First-principles data

- matlockite-type BaFBr, +2.4% [110] uniaxial strain: PBEsol energy relative to the unstrained cell 1.993 meV/atom, uniaxial stress, positive in tension 1.155 GPa
- TaZrTiS$_6$, atomically thin sheet: PBE mean distance to the nearest neighbour 2.475 Å, height between the outermost atoms 2.952 Å, lattice constant a 6.042 Å, mean distance from the Ta site to its 6 nearest neighbours 2.474 Å